Calculations on CsCuF3 [I4/mcm] with r2SCAN+SOC (remark: doubtful: it includes the strain energy of another functional's geometry) yield a ΔE_f of -2.29 eV per atom.

Calculations on La2Pd4AgSb3 [C222] with r²SCAN yield a unit-cell parameter a of 6.483 Å, a cell parameter along the b axis of 6.513 Å and a c-axis lattice parameter of 10.58 Å.

With SevenNet-0+D3(BJ) (machine-learned potential), we obtain for Se substituting for Br in BeCu2Br4 [I-42m] (1 in 20) a ΔE_sub of 0.97 eV.

With r²SCAN, we obtain for Sc3AlN4 [Pmmn] a volume per atom of 10.7 Å^3/atom.